Simulation summary

compound, space group, case, functional, remark, result
amorphous WO3 with 4.1 OH per nm² (a model of tungsten's native oxide), -, "MoO2Cl2 adsorbed on a full inhibitor layer of butanethiol (bound by BuSH + OH* → C4H9S* + H2O; 4.1 per nm²), less one molecule per cell,, 1.46 nm² cell", ωB97M-V//r2SCAN+rVV10, not checked against measurements; includes a rearrangement of the surface; one patch of a glass that a learned potential made, molecular adsorption energy (negative if bound) -0.89 eV
amorphous InGaZnO4 (a-InGaZnO4), -, "Ga atom (neighbours O at 1.89, 1.93, 1.99, 2.03, 2.05 and 2.11 Å; nearest metal Ga at 2.86 Å; 4.51 Å from the defect) at an O vacancy (charge +1; the missing O was bonded to 2 Ga and 1 Zn; nearest metals Ga at 1.7 Å, Ga at 1.8 Å, Zn at 2.0 Å, In at 3.7 Å and Zn at 3.8 Å)", r2SCAN, a learned potential made the glass; this form is never the stable one in HSE06, net s spin on the atom (in its PAW sphere) 0.002 electrons; net p spin on the atom (in its PAW sphere) 0.001 electrons; net d spin on the atom (in its PAW sphere) 0.001 electrons
amorphous In-Ga-Zn oxide (In:Ga:Zn = 2:1:1), -, "In atom (neighbours O at 2.05, 2.11, 2.16, 2.17 and 2.18 Å; nearest metal Zn at 3.06 Å; 2.52 Å from the defect) at interstitial H (charge +1; as a hydroxyl; nearest metals In at 2.5 Å, Ga at 2.7 Å, In at 2.7 Å, In at 2.8 Å and In at 3.1 Å)", r2SCAN, "not checked against measurements; a learned potential made the glass; without the cell's charged background, about 0.2 eV higher per unit of positive charge; with the core hole its sign may differ", initial-state In 1s binding-energy shift (relative to its element's mean in the defect-free film) 0.51 eV; initial-state In 1s binding-energy shift (relative to the same atom without the defect) 0.51 eV
OCCHCO/Ru(10-11), -, -, optB88-vdW//rev-vdW-DF2, the same calculation in rev-vdW-DF2 missed its lab check, "formation energy (against H2O(g), CH4(g) and H2(g)) 2.63 eV"
Ti7Br16, #58, -, r2SCAN+rVV10//rev-vdW-DF2, has imaginary modes; open d shells are described poorly without a U; only collinear orders in a small cell were searched, net magnetic moment per formula unit 0.00 μB; largest atomic moment 1.61 μB
Se vacancy near the interface of h-BN on monolayer WSe2, -, "z = 1.6 Å into the ML WSe2 from interface 2, site with 3 W nearest neighbours", HISS, one site in one model; shallow levels aren't counted, stable charge with the Fermi level at the VBM of monolayer WSe2 0.00 e; stable charge with the Fermi level at the CBM of monolayer WSe2 -1 e
amorphous In-Ga-Zn oxide (In:Ga:Zn = 1:3:6), -, "O atom (bonded to 1 Ga and 2 Zn; 3.81 Å from the defect) at an O vacancy (charge 0; the missing O was bonded to 1 In, 1 Ga and 2 Zn; nearest metals Ga at 1.7 Å, Zn at 1.7 Å, Zn at 1.9 Å, In at 2.8 Å and Ga at 3.5 Å)", r2SCAN, not checked against measurements; a learned potential made the glass; with the core hole its sign may differ, initial-state O 1s binding-energy shift (relative to its element's mean in the defect-free film) 0.33 eV; initial-state O 1s binding-energy shift (relative to the same atom without the defect) -0.01 eV
amorphous Si3N4 surface with 4.3 NH2 nm⁻² and 4.3 NH nm⁻², -, "reaction N-H* + Hf(OtBu)4 → N-Hf(OtBu)3* + tBuOH (Hf(OtBu)4 = tetrakis(tert-butoxo)hafnium) at a full inhibitor layer of acetylacetone (enol) (bound by Hacac + NH2* → C5H7O2* + NH3; 3.4 per nm²), less one molecule per cell,, simulation cell cross-section 1.16 nm²", r2SCAN+rVV10, one patch of a glass that a learned potential made; the slab has a lower form, reacting H-O distance at the transition state 1.06 Å; reacting Hf-N distance at the transition state 2.92 Å; reacting N-H distance at the transition state 1.59 Å; reacting Hf-O distance at the transition state 2.17 Å
Cl/Si0.5Ge0.5(100)-(2×1) at a coverage of one Cl on each dimer atom, -, "etch step (*Ge)2(*SiCl)GeCl + Cl2(g) → (*Ge)2GeCl2 + *SiCl2 (Cl2 breaking the Ge-Si dimer bond), reactant geometry at Ge: r(Ge–Cl) = 2.16, r(Ge–Ge) = 2.44 and 2.45, r(Ge–Si) = 2.47 Å, scissile bond 2.47 Å, A_cell = 1.22 nm²", rev-vdW-DF2//r2SCAN+rVV10, "r2SCAN+rVV10 missed its lab check on barriers; a lower path may exist; a state is metallic, and so sensitive to the k-mesh; one random arrangement of the alloy", activation barrier (from the adsorbed state) 0.89 eV; transition-state energy (relative to the separated reactants) 0.69 eV; reverse barrier 2.36 eV; overall barrier (largest rise from any state to a later one) 0.89 eV
amorphous InGaZnO_x (In/Ga/Zn molar ratio 5/1/6), -, "O atom (bonded to 1 Ga and 2 Zn at 1.82 to 1.99 Å), sample 2, generated by quenching, no defect introduced", LAK on r2SCAN geometries, such values missed their lab check; a learned potential made the glass, quadrupole coupling C_Q of ¹⁷O -2.75 MHz
4H-silicon carbide, -, "hydrogen–germanium defect pair (H_i–Ge_Si), 4H polytype, charge +1, Cs symmetry, local vibrational mode: the highest of 2, mainly a stretch of C-H", r2SCAN, the neighbours' giving way would lower it by roughly 3%, anharmonic fundamental wavenumber (along this mode alone) 2535 cm-1; anharmonic first-overtone wavenumber 4842 cm-1; anharmonic fundamental wavenumber (with D in place of H) 1907 cm-1; anharmonic H/D wavenumber ratio 1.329; anharmonic change of the wavenumber (from the harmonic one) -7.6 %
gaseous PtO3, -, name: platinum trioxide, ωB97M-V without VV10//ωB97X-D3(BJ), not checked against measurements, mean static electronic polarizability 7.25 Å³
gas-phase reaction TaF4(OiPr) → TaF3(OiPr) + F, -, -, a collision-limit estimate on CCSD(T)//PBE0-D3(BJ), not checked against measurements, log10 of an upper bound on the high-pressure rate constant in s⁻¹ (200 °C) -47.9; log10 of an upper bound on the high-pressure rate constant in s⁻¹ (300 °C) -36.5; log10 of an upper bound on the high-pressure rate constant in s⁻¹ (400 °C) -28.5
wurtzite gallium(III) nitride, -, "arsenic-for-gallium substitution (As_Ga), charge +1, spin 1/2, about C3v symmetry, nucleus: N with 1 As at 1.91 Å and 3 Ga at 1.99 to 2.01 Å, 3.36 Å from the atom with the most spin, mean of 3 alike", r2SCAN on HSE06 geometries, this charge is never the stable one; in a test radical the isotropic part was over 25% off the all-electron value, isotropic ¹⁴N hyperfine coupling a 51.4 MHz; axial ¹⁴N hyperfine coupling b (A∥ = a + 2b) 5.25 MHz
gas-phase reaction Al(CH3O)I2 → AlHI2 + HCHO, -, -, ωB97M-V//PBE0-D3(BJ), not checked against measurements, reaction enthalpy at 298 K 215.2 kJ/mol
the gas-phase reaction Mo(CO)5 + Si(OH)(NH2)3 → MoH(OSi(NH2)3)(CO)5, -, second reactant: a molecular model of a silanol on nitride; surface modeled: silicon nitride, ωB97X-D3(BJ), the product's new H bridges the metal and a ligand's carbon, Hirshfeld charge on the Mo in the product 0.35 e